DFT results

Within r2SCAN, Co(i) in Hf4SiN3 (P6_3/mmc, No. 194) is found to have a volume occupied by a single inserted Co atom of 7.8 Å3 and a change in total magnetic moment of the cell on adding one Co atom of 0.00 Bohr magnetons.